CH3CCHC(CH3)O* → CH3CCHCCH3* + O* on Al/Rh-terminated RhAl(110) by rev-vdW-DF2 (remark: this method missed its lab check) → energy barrier for the surface reaction from the adsorbed initial state 0.51 eV
monoclinic ZrO2 (space group P21/c), vacancy of Zr, charge -3, spin 1/2, about C1 symmetry, nucleus: Zr with 7 O at 1.92 to 2.32 Å, 2.12 Å from the atom with the most spin by DD-PBE0 on HSE06 geometries (remark: this charge is never the stable one; the isotropic part is numerically unsure by about 3 MHz; the isotropic part lacks core polarization) → ⁹¹Zr isotropic hyperfine coupling constant 10.2 MHz
the gas-phase dissociation AsClBr⁺ → AsCl⁺ + Br by ωB97M-V//ωB97X-D3(BJ) (remark: not checked against measurements) → dissociation energy (T = 0 K) 2.91 eV
(2×1)-reconstructed Si(100) carrying one H on every dimer atom, etch step (*Si)2(*SiH)SiH + MeOH(g) → (*Si)2(*SiH)Si(OCH3) + H2(g) (MeOH replacing H), A = 1.18 nm² per surface cell by transition-state theory on RPBE//r²SCAN+rVV10 (remark: r2SCAN+rVV10 missed its lab check on barriers) → log10 r (r in s⁻¹ per free site) from the gas phase at 1 Torr, 25 °C -27.5, log10 r (r in s⁻¹ per free site) from the gas phase at 1 Torr, 250 °C -15.0, log10 r (r in s⁻¹ per free site) from the gas phase at 1 Torr, 600 °C -8.2
gas-phase reaction Hf(tBu)Cl3 → HfCl3 + tBu by ωB97M-V//PBE0-D3(BJ) (remark: not checked against measurements) → bond dissociation enthalpy at 298 K 278.8 kJ mol⁻¹, ΔrG (298 K, 1 bar) 222 kJ mol⁻¹, ΔrG (500 K, 1 bar) 183 kJ mol⁻¹, ΔrG (700 K, 1 bar) 144 kJ mol⁻¹
amorphous InGaZnO4 with a low mass density of 5.53 g cm⁻³, Ga atom (bonded to 5 O; to 4 O without the defect; 2.51 Å from the defect) at interstitial H (charge -1; as a hydroxyl; nearest metals Zn at 2.4 Å, Zn at 2.4 Å, Ga at 2.5 Å, In at 2.9 Å and Ga at 2.9 Å) by LAK on r²SCAN geometries (remark: such values missed their lab check; a learned potential made the glass; metals trap two of the electrons, and in HSE06 such forms are almost never as stable as charge +1; includes a lasting rearrangement of the glass) → C_Q(⁷¹Ga) 21.3 MHz
β-gallium oxide, C at the O position, charge +1, spin 1/2, on the O site with 3 Ga at a mean 1.87 Å, about Cs symmetry, nucleus: Ga with 3 O at 1.83 to 1.91 Å and 1 C at 1.97 Å, 1.97 Å from the atom with the most spin, mean of 2 alike by DFT-HSE06 (remark: this charge is never the stable one; the isotropic part lacks core polarization) → gallium-69 hyperfine parameter along the principal axis of weakest coupling 11.3 MHz, ⁶⁹Ga A-tensor eigenvalue of intermediate magnitude -18.6 MHz, ⁶⁹Ga principal hyperfine coupling constant (largest in magnitude) -22.1 MHz
amorphous Si3N4 with 4.3×10¹⁴ cm⁻² NH2 and 4.3×10¹⁴ cm⁻² NH, reaction [C2H3O2]* + Ru(acac)3 → acac* + [C2H3O2]Ru(acac)2 (Ru(acac)3 = tris(acetylacetonato)ruthenium) at a full inhibitor layer of acetic acid (bound by AcOH + NH2* → C2H3O2* + NH3; 4.3 per nm²), less one molecule per cell,, surface cell area 1.16 nm², p = 10 Pa by transition-state theory on optB88-vdW//r²SCAN+rVV10 (remark: not checked against measurements; its edge-sharing tetrahedra may be unusually reactive; one patch of a glass that a learned potential made; the slab has a lower form; with estimated vibrations) → common logarithm of the net per-site reaction rate in s⁻¹ at 150 °C, competition from other reactions ignored -29.7, common logarithm of the net per-site reaction rate in s⁻¹ at 250 °C, competition from other reactions ignored -23.2, common logarithm of the net per-site reaction rate in s⁻¹ at 350 °C, competition from other reactions ignored -20.0
zinc-blende GaSb (space group F-43m), P on Sb's site, in the growth that favours it most, with chemical potentials relative to the elements of -1.03 eV for P and -0.42 eV for Sb by r²SCAN+rVV10 with HSE06 band edges (remark: an unsure finite-size correction; not checked against measurements) → formation energy in the 0 charge state with the Fermi level at the valence band maximum 0.42 eV, formation energy (EF = Eg/2) 0.42 eV
(101) surface of α-cristobalite SiO2 with a single-silanol density of 4.9 nm⁻², O atom (in C2H6InO3; bonded to H and O; accepting 2 H bonds from O, donating an H bond to O) of the adsorbed product of the step O-InMe2* + O3 → O-InMe(CH2-OOOH)* (earlier: InMe3 binds at O-H and loses Me as CH4), surface coverage 0.61 nm⁻² by r²SCAN+rVV10 (remark: the product may have lower forms) → length of the O–H bond 1.02 Å, O-O bond distance 1.45 Å, closest H···acceptor contact distance in hydrogen bonds received from O–H groups 1.83 Å, length of the hydrogen bond donated to oxygen, measured between H and the acceptor 1.55 Å, height h above the top non-H atom of the adsorbate-free slab 1.0 Å
Ni(tmeda)Cl2 + AlI2 → Ni(tmeda)Cl + AlClI2 with each species adsorbed on Al/Ni-terminated NiAl(110), tmeda: tetramethylethylenediamine by harmonic transition-state theory on RPBE//rev-vdW-DF2 (remark: further bonds break past the saddle) → log10(kf/s⁻¹) at 200 °C, per site at unit coverages 10.5, log10(kf/s⁻¹) at 300 °C, per site at unit coverages 10.9, log10(kf/s⁻¹) at 400 °C, per site at unit coverages 11.2
free pair of neutral boron and tin atoms, lowest-energy electronic state found by scalar-relativistic r²SCAN → energy of the second-lowest electron configuration found relative to the lowest at r = 1.3 Å 0.83 eV, energy of the second-lowest electron configuration found relative to the lowest at r = 1.5 Å 0.99 eV, energy of the second-lowest electron configuration found relative to the lowest at r = 1.6 Å 0.43 eV, energy of the second-lowest electron configuration found relative to the lowest at r = 1.8 Å 0.35 eV, energy of the second-lowest electron configuration found relative to the lowest at r = 2 Å 0.85 eV
free pair of neutral vanadium and strontium atoms, lowest state identified, spin-unrestricted SCF by scalar-relativistic r²SCAN → twice the total spin projection (2S_z) at 1.2 Å 3, twice the total spin projection (2S_z) at 1.3 Å 3, twice the total spin projection (2S_z) at 1.4 Å 3, twice the total spin projection (2S_z) at 1.5 Å 3, twice the total spin projection (2S_z) at 1.6 Å 5, twice the total spin projection (2S_z) at 1.8 Å 5
the gas-phase dissociation SnH2(NH2)2 → SnH(NH2)2 + H by PBE0-D3(BJ)//ωB97X-D3(BJ) (remark: not checked against measurements) → D_0 2.89 eV
the gas-phase reaction Al(CH3)2Cp → Al(cyclo[CCHCHCHCH])(CH3) + CH4 by transition-state theory on ωB97M(2)//PBE0-D3(BJ) with Lindemann falloff (remark: the same calculation in ωB97M-V missed its lab check on main-group rates) → log10 k (s⁻¹) at 300 °C in 100 Pa N2 -13.4
hafnium oxide, Hf recoil, monoclinic baddeleyite structure, axes a < b < c, β = 99°, bonded to 7 O, 192-atom cell at 0 K, kicked about 3° off [100], 33° from pointing at a bonded neighbour, on a line that passes 1.1 Å from the O atom 1.7 Å ahead, one trajectory after a recoil of 14.3 eV by r²SCAN molecular dynamics (remark: may be off, as a trajectory didn't conserve energy well) → distance between the recoiling atom and its original site 92.04 fs into the recoil 1.84 Å, distance between the recoiling atom and its original site 137.04 fs into the recoil 2.08 Å, distance between the recoiling atom and its original site 208.29 fs into the recoil 2.09 Å, distance between the recoiling atom and its original site 309.53 fs into the recoil 1.55 Å, distance between the recoiling atom and its original site 463.28 fs into the recoil 1.08 Å, distance between the recoiling atom and its original site 695.77 fs into the recoil 1.22 Å